Simulation summary

optB88-vdW//r²SCAN+rVV10 predicts that the reaction C5H7O2* + H2O → Hacac + OH* at a full inhibitor layer of acetylacetone (enol) (bound by Hacac → C5H7O2* + ½ H2; 2.7 per nm²) on bare Co(0001) (1.47 nm² cell) (remark: r2SCAN+rVV10 missed its lab check on layers' densities and losses) has an energy change of reaction from isolated reactants to adsorbed products of 0.34 eV, an overall energy change of reaction from isolated reactants to isolated products of 0.78 eV and an energy cost of desorbing the volatile by-product of 0.44 eV.

HSE06-D3(BJ)//r²SCAN+rVV10 predicts that the reaction [C10H22Si]H* + RuO4 → [C10H22Si]ORuO2(OH)* at a full inhibitor layer of (dimethylamino)dimethyl(octyl)silane (bound by SiMe2(nOct)(NMe2) + H* → SiC10H23* + C2H7N; 2.8 per nm²) on amorphous SiO₂ with 4.1×10¹⁴ OH/cm² (slab cell with a surface area of 1.45 nm²) (remark: not checked against measurements; one patch of a glass that a learned potential made; the reference layer relaxed to a lower form; the slab has a lower form) has an energy change of reaction from isolated reactants to adsorbed products of -1.97 eV.

r²SCAN+rVV10 gives the reaction Mo(cht)(CO)3 → Mo(cht)(CO)2* + CO* (and then CO leaves to the gas; Mo(cht)(CO)3 = tricarbonyl(cycloheptatriene)molybdenum) at a full inhibitor layer of ethanol (bound by EtOH → C2H5O* + ½ H2; 6.7 per nm²) on bare TiN(100) (1.78 nm² cell) (remark: not checked against measurements) an energy change of reaction from isolated reactants to adsorbed products of 1.21 eV and an overall energy change of reaction from isolated reactants to isolated products of 1.52 eV.

optB88-vdW//r²SCAN+rVV10 gives the reaction Hf(NMe2)4 → Hf(NMe2)3* + NMe2* (Hf(NMe2)4 = tetrakis(dimethylamido)hafnium) at a full inhibitor layer of butanoic acid (bound by nPrCOOH → C4H7O2* + ½ H2; 6.1 per nm²), less one molecule per cell, on bare copper(111) (slab cell with a surface area of 1.48 nm²) (remark: not checked against measurements; a surface atom is drawn up, over an unknown barrier; the inhibitors move aside, over an unknown barrier) an energy change of reaction from isolated reactants to adsorbed products of 1.79 eV.

optB88-vdW//r²SCAN+rVV10 predicts that the reaction Hf(NMe2)4 → C8H23HfN4* + H* (by C-H scission; Hf(NMe2)4 = tetrakis(dimethylamido)hafnium) at a full inhibitor layer of butanethiol (bound by BuSH → C4H9S* + H*; 4.4 per nm²) on clean (010) surface of orthorhombic NiSi (Pnma, b < a and b < c) (slab cell with a surface area of 1.13 nm²) (remark: not checked against measurements; a product has no bond to the surface, and might desorb; the slab has a lower form) has an energy change of reaction from isolated reactants to adsorbed products of 0.72 eV.

optB88-vdW//r²SCAN+rVV10 gives the reaction O-H* + HfCl4 → O-HfCl3* + HCl at a full inhibitor layer of p-toluidine (bound by toluidine + OH* → C7H8N* + H2O; 4.2 per nm²) on amorphous HfO₂ with 6.7×10¹⁴ OH/cm² (slab cell with a surface area of 1.19 nm²) (remark: not checked against measurements; one patch of a glass that a learned potential made; other bonds change too) an energy change of reaction from isolated reactants to adsorbed products of 0.33 eV and an overall energy change of reaction from isolated reactants to isolated products of 0.77 eV.

optB88-vdW//r²SCAN+rVV10 predicts that the reaction O-H* + RuO4 → O-RuO3(OH)* on hydroxylated rutile SnO₂(110) with terminal and bridging OH at 4.7 and 4.7 per nm² respectively (slab cell with a surface area of 1.29 nm²) (remark: not checked against measurements; includes a surface proton's move; sensitive to the slab's thickness; the product is barely a minimum) has an energy change of reaction from isolated reactants to adsorbed products of 0.56 eV.

rev-vdW-DF2//r²SCAN+rVV10 predicts that the reaction Ru(PhEt)* + H2 → Ru(H2)* + PhEt (with the co-reactant's H-H bond parted) on amorphous Si3N4 with 4.3 NH2 and 4.3 NH per nm², carrying the product of Ru(PhEt)(Et-chd) → Ru(PhEt)* + Et-chd (slab cell with a surface area of 1.16 nm²) (remark: not checked against measurements; its edge-sharing tetrahedra may be unusually reactive; one patch of a glass that a learned potential made; the precursor's own reaction is doubtful; the reference surface relaxed to a lower form; the slab has a lower form; the surface rearranged as it relaxed) has an overall energy change of reaction from isolated reactants to isolated products of 0.20 eV.

rev-vdW-DF2//r²SCAN+rVV10 predicts that the reaction O-[C5H13O2Si]* + HfCl4 → O-HfCl3* + [C5H13O2Si]Cl at a full inhibitor layer of trimethoxy(propyl)silane (bound by Si(nPr)(OMe)3 + H* → SiC5H13O2* + CH4O; 2.0 per nm²), less one molecule per cell, on a-WO₃ with 4.1 OH/nm² (W native oxide model) (slab cell with a surface area of 1.46 nm²) (remark: not checked against measurements; one patch of a glass that a learned potential made) has an overall energy change of reaction from isolated reactants to isolated products of 0.21 eV.

rev-vdW-DF2//r²SCAN+rVV10 predicts that the reaction O-H* + RuCpEt(CO)2 → O-Ru(C5H5)(CO)2* + C2H6 (RuCpEt(CO)2 = dicarbonyl(cyclopentadienyl)(ethyl)ruthenium) on OH-covered wurtzite CoO(0001) (5.7 bridging OH/nm²) as a model for the native oxide on Co (slab cell with a surface area of 1.40 nm²) (remark: not checked against measurements; this method nearly closes the oxide's gap) has an energy change of reaction from isolated reactants to adsorbed products of -0.22 eV, an overall energy change of reaction from isolated reactants to isolated products of 0.07 eV and an energy cost of desorbing the volatile by-product of 0.30 eV.

r²SCAN+rVV10 gives the reaction Ru(EtCp)2 → C14H17Ru* + H* (by C-H scission; Ru(EtCp)2 = bis(ethylcyclopentadienyl)ruthenium) at a full inhibitor layer of phenol (bound by phenol → C6H5O* + ½ H2; 2.5 per nm²), less one molecule per cell, on bare ruthenium(0001) (slab cell with a surface area of 1.57 nm²) (remark: not checked against measurements) an energy change of reaction from isolated reactants to adsorbed products of -1.77 eV.

r²SCAN+rVV10 predicts that the reaction MoO2Cl2 → MoO2Cl* + Cl* at a full inhibitor layer of iodoethane (bound by EtI → C2H5* + I*; 2.6 per nm²), less one molecule per cell, on bare Mo(110) (1.54 nm² cell) (remark: not checked against measurements; the inhibitors move aside, over an unknown barrier) has an energy change of reaction from isolated reactants to adsorbed products of -5.00 eV.

r²SCAN+rVV10 predicts that the reaction MoF6 → MoF5* + F* on NiAl(110) (clean surface) (slab cell with a surface area of 0.92 nm²) (remark: not checked against measurements; other bonds change too) has a ΔEr for forming the adsorbed products from the non-interacting reactants, with the surface annealed of -3.77 eV.

r²SCAN+rVV10 gives the reaction O-H* + Ru(EtCp)2 → O-Ru(EtCp)* + EtCpH (Ru(EtCp)2 = bis(ethylcyclopentadienyl)ruthenium) at a full inhibitor layer of ethanol (bound by EtOH + OH* → C2H5O* + H2O; 3.4 per nm²), less one molecule per cell, on amorphous MoO3 with 4.1 OH per nm² (a model of molybdenum's native oxide) (1.46 nm² cell) (remark: not checked against measurements; a structure isn't fully relaxed; one patch of a glass that a learned potential made) an overall energy change of reaction from isolated reactants to isolated products of 0.65 eV.

rev-vdW-DF2//r²SCAN+rVV10 predicts that the reaction Ru(C5H5)Et(CO)* + H2 → RuHEt(CO)* + CpH on AlN(0001), with NH2 on three in four of the top Al atoms and NH3 on the rest, carrying the product of RuCpEt(CO)2 → Ru(C5H5)Et(CO)* + CO (slab cell with a surface area of 1.00 nm²) (remark: not checked against measurements; other bonds change too; the polar slab has an unscreened field; the precursor's own reaction is doubtful) has an energy change of reaction from isolated reactants to adsorbed products of 0.29 eV and an energy cost of desorbing the volatile by-product of 0.94 eV.

r²SCAN+rVV10 predicts that the reaction Si-H* + Hf(OiPr)4 → Si-Hf(OiPr)3* + iPrOH (Hf(OiPr)4 = tetraisopropoxohafnium) on H-terminated Si(100)-(2×1), one H per surface dimer atom (slab cell with a surface area of 2.36 nm²) (remark: not checked against measurements) has an energy change of reaction from isolated reactants to adsorbed products of -0.01 eV, an overall energy change of reaction from isolated reactants to isolated products of 0.57 eV and an energy cost of desorbing the volatile by-product of 0.58 eV.

rev-vdW-DF2//r²SCAN+rVV10 gives the reaction Ru(tmm)(CO)3 → Ru(tmm)(CO)2* + CO (Ru(tmm)(CO)3 = tricarbonyl(trimethylenemethane)ruthenium) at a full inhibitor layer of ethanol (bound by EtOH + OH* → C2H5O* + H2O; 4.5 per nm²) on hydroxylated m-ZrO₂(1̄11) with 4.5 × 10¹⁴ bridging OH/cm² (slab cell with a surface area of 1.33 nm²) (remark: not checked against measurements; other bonds change too) an energy change of reaction from isolated reactants to adsorbed products of 2.78 eV and an overall energy change of reaction from isolated reactants to isolated products of 1.88 eV.

RPBE//r²SCAN+rVV10 gives the reaction HfCp(NMe2)3 → Hf(NMe2)3* + C5H5* (HfCp(NMe2)3 = (cyclopentadienyl)tris(dimethylamido)hafnium) on bare WC(0001) with W termination (slab cell with a surface area of 0.88 nm²) (remark: not checked against measurements) a ΔEr for forming the adsorbed products from the non-interacting reactants, with the surface annealed of 0.89 eV.

rev-vdW-DF2//r²SCAN+rVV10 gives the reaction Ru(tmm)(CO)3 → C7H5O3Ru* + H* (by C-H scission; Ru(tmm)(CO)3 = tricarbonyl(trimethylenemethane)ruthenium) at a full inhibitor layer of aniline (bound by aniline → C6H6N* + ½ H2; 2.7 per nm²) on bare tungsten(110) (slab cell with a surface area of 1.48 nm²) (remark: not checked against measurements) an energy change of reaction from isolated reactants to adsorbed products of 0.51 eV.

r²SCAN+rVV10 gives the reaction Mo(PhEt)2 → C16H19Mo* + H* (by C-H scission; Mo(PhEt)2 = bis(ethylbenzene)molybdenum) on bare C54 TiSi₂(001) surface (slab cell with a surface area of 1.57 nm²) (remark: not checked against measurements; a structure isn't fully relaxed; the slab has a lower form) an energy change of reaction from isolated reactants to adsorbed products of -3.01 eV.

HSE06-D3(BJ)//r²SCAN+rVV10 gives the reaction Ge-H* + RuO4 → Ge-(RuO4·H)* on H-terminated Ge(100)-(2×1), one H per surface dimer atom (slab cell with a surface area of 1.28 nm²) (remark: not checked against measurements) a ΔEr for forming the adsorbed products from the non-interacting reactants, with the surface annealed of -3.30 eV.

optB88-vdW//r²SCAN+rVV10 gives the reaction O-H* + Ru(tmm)(CO)3 → O-Ru(CO)3(tmm·H)* (Ru(tmm)(CO)3 = tricarbonyl(trimethylenemethane)ruthenium) at a full inhibitor layer of acetylacetone (enol) (bound by Hacac + OH* → C5H7O2* + H2O; 2.5 per nm²), less one molecule per cell, on amorphous RuO₂ film on Ru(0001) bearing 3.8 OH/nm² (model of the native oxide on Ru) (slab cell with a surface area of 1.57 nm²) (remark: not checked against measurements; its electronic state is in doubt; one patch of a glass that a learned potential made) an energy change of reaction from isolated reactants to adsorbed products of -0.82 eV.

optB88-vdW//r²SCAN+rVV10 predicts that the reaction O-H* + MoO2Cl2 → O-MoO2Cl* + HCl at a full inhibitor layer of pinacolborane (bound by HBpin + H* → BC6H12O2* + H2; 2.7 per nm²), less one molecule per cell, on amorphous Al2O3 with 7.2 OH per nm² (1.11 nm² cell) (remark: not checked against measurements; one patch of a glass that a learned potential made; other bonds change too; the slab has a lower form) has an energy change of reaction from isolated reactants to adsorbed products of -1.60 eV and an overall energy change of reaction from isolated reactants to isolated products of -0.79 eV.

r²SCAN+rVV10 gives the reaction Hf(NMe2)4 → C8H23HfN4* + H* (by C-H scission; Hf(NMe2)4 = tetrakis(dimethylamido)hafnium) at a full inhibitor layer of aniline (bound by aniline → aniline*; 1.3 per nm²) on bare iridium(111) (slab cell with a surface area of 1.59 nm²) (remark: not checked against measurements) an energy change of reaction from isolated reactants to adsorbed products of -1.67 eV.